DFT results

crystal, space group, case, theory, remark, result, lab value
Fe7Pt, "I4/mmm, no. 139", -, r²SCAN, -, cell length a 4.107 Å; lattice parameter c 11.68 Å; density 9.877 g/cc; mean NN distance 2.496 Å, -
SnBr2I2, "C2/c, no. 15", -, r2SCAN+D3(BJ), -, hole effective mass (harmonic mean over directions) 2.060 m₀, -
zinc selenide, -, started as R3m, r2SCAN-L, -, formation enthalpy -0.79 eV/atom, formation enthalpy -163 kJ/mol (298 K)
MgYPd, "P-62m, no. 189", -, MS1, -, computed E_gap 0.00 eV, -
CO2, Pbcn, at 4.5 GPa, HSE06+D3, -, cell length a 4.447 Å; lattice parameter b 5.841 Å; lattice parameter c 5.432 Å; density 2.072 g/cc; mean NN distance 1.160 Å; shortest O nearest-neighbour distance 1.160 Å, "CO2 (solid, Pa-3) at ambient pressure: density 1.56 g/cm³ (solid)"
PuAl3, "Pm-3m, no. 221", -, HSE03, -, magnetic moment 0.00 Bohr magnetons per atom, -
cesium hexafluoroosmate(V), "R-3m, no. 166", -, rSCAN, doubtful, electron effective mass 5.67 m₀, -
CdAl4As2P2S, "Pm, no. 6", -0.75% biaxial strain in the (001) plane, HSEsol, -, computed lowest direct bandgap 2.192 eV, -
Ti4Pd, I4/mmm, -, r²SCAN, -, density 5.996 g/cc; mean NN distance 2.756 Å; cell length a 3.095 Å; lattice parameter c 17.22 Å; average distance from the Ti site to its 14 nearest neighbors 2.979 Å, -
Ti4Ge2SnPb, "P2/m, no. 10", -, GGA-PBEsol, -, "DOS near EF (about ±0.2 eV) 0.648 states/eV per atom; G_VRH 30.85 GPa; E_VRH 83.88 GPa; ν (Hill average) 0.359; polycrystalline longitudinal sound velocity 4.408 km s⁻¹; speed of sound (shear waves, polycrystal) 2.065 km s⁻¹", -
C10H10Br2O2, "Cc, no. 9", at 2 GPa, rVV10, doubtful, electron effective mass 2.12 m₀, -
C6H2B2Cl2Se4, "P-1, no. 2", at 2 GPa, PBEsol+D3(BJ), doubtful, hole effective mass (harmonic mean over directions) 2.115 m₀, -
Cd3STe2, "Imm2, no. 44", -3% biaxial strain in the (001) plane, r²SCAN, -, cell length a 4.351 Å; lattice parameter b 13.06 Å; lattice parameter c 6.552 Å; density 5.571 g/cc; mean NN distance 2.637 Å; shortest Cd nearest-neighbour distance 2.541 Å, -
FrCrF6, "R-3m, no. 166", spins ferromagnetic, r²SCAN, "doubtful: the average over energy may be far from the value at the Fermi level itself, and can even change the other way", DOS near EF (about ±0.4 eV) 0.519 states/eV per atom, -
CdMnS2, "Cm, no. 8", -, HSE, -, magnetic moment 0.00 Bohr magnetons per atom, -
Mg5SnSTeSe4, "Cm, no. 8", -, HSE, -, computed lowest direct bandgap 2.151 eV, -
CdHg3S4, "Pc, no. 7", -, PET-OMAD-S (machine-learned potential), -, formation enthalpy -0.30 eV/atom, -
Ba4SbAsBr2, "I-4m2, no. 119", -, DFT-LDA, -, hole effective mass (harmonic mean over directions) 0.326 m₀, -
Mn7Ni, Pmmm, +1.5% biaxial strain in the (001) plane, GGA-PBEsol, doubtful, magnetic moment 0.11 Bohr magnetons per atom, -
MgPbSn2Te4, Imma, Imma order with 62% unlike pairs, r²SCAN, -, energy per atom referenced to the P2/m atomic arrangement 1.354 meV per atom, -
WSSe, "P-6m2, no. 187", -1% biaxial strain in the (0001) plane, r2SCAN+D3(BJ), -, electron effective mass 0.43 m₀, -
Cs2SnBrCl3I2, "Cm, no. 8", -, r²SCAN, -, energy per atom referenced to the Fmm2 atomic arrangement 3.784 meV per atom, -
TiMoReS6, "P3m1, no. 156", -, r²SCAN, -, DOS near EF (about ±0.2 eV) 0.335 states/eV per atom; spin polarization around the Fermi energy 47.35 %; largest on-site spin moment 0.486 μ_B, -
SiI3At, Pmn21, -, r2SCAN+D3(BJ), -, computed lowest direct bandgap 2.423 eV, -
NaSbV4O12, "P-1, no. 2", -, vdW-DF-cx, -, electron effective mass 3.63 m₀, -
Rb4CsH5, "R-3m, no. 166", -, HSE, -, computed E_gap 3.68 eV, -
TiNb2In, "P42/mmc, no. 131", -, HSE, -, average volume per atom 18.2 Å3/atom, -
VMoCu14, Imm2, on the lattice of VMoNi14, HSE, -, magnetic moment 0.18 Bohr magnetons per atom, -
Ni2In3, "P-3m1, no. 164", "+2.4% uniaxial strain along [0001], other dimensions held", LDA (VWN), -, computed E_gap 0.00 eV, -
C6H8N10O10, "P-1, no. 2", "+1.6% biaxial strain in the (010) plane, other dimensions held", B3PW91, -, computed E_gap 3.97 eV, -
Ni6Al5Pb, Cmmm, -, GGA-PBEsol, -, θD from elastic constants 381.8 K, -
MgRuAgIn, P-42m, -, MACE-MPA-0 (machine-learned potential), -, min. optical phonon freq. at Γ (imag. as negative) 52.54 cm⁻¹, -